Calculated properties

Calculations on Rb2PdF2I2 in Pmm2 with r2SCAN yield a ΔE_f of -1.77 eV per atom.
With r2SCAN, we obtain for IrNi5 in Cmmm, No. 65 ((010) biaxial strain, ε = -1.5%) a lattice parameter along the a axis of 3.522 Å, a unit cell dimension b of 10.84 Å, a unit-cell parameter c of 3.501 Å, a crystallographic density D_x of 12.07 g/cc, a mean NN distance of 2.473 Å and a shortest bond length from Ni to its first coordination sphere of 2.461 Å.
With PBEsol, we obtain for ordered Ta0.25Nb1.75Pt in I4mm, No. 107 a mean density of states in a window of roughly ±0.4 eV centred on E_F of 0.811 states/eV per atom, an arithmetic mean of the Voigt and Reuss shear moduli of 65.79 GPa, a VRH Young's modulus of 179.3 GPa, an ω_max(Γ) of the simulation cell of 236.8 cm⁻¹, a mixing energy relative to Nb2Pt and Ta2Pt in the P4/nmm structure of 4.446 meV/atom and a Poisson's ratio ν_H in the Hill approximation of 0.363.
With Hartree-Fock, we obtain for ordered Mg0.2Cd0.8S0.4Se0.6 in R3m, No. 160 an arithmetic mean of the Voigt and Reuss shear moduli of 19.80 GPa, a VRH Young's modulus of 52.54 GPa, a C11 of 81.79 GPa, a C12 of 36.61 GPa and a C13 of 31.76 GPa.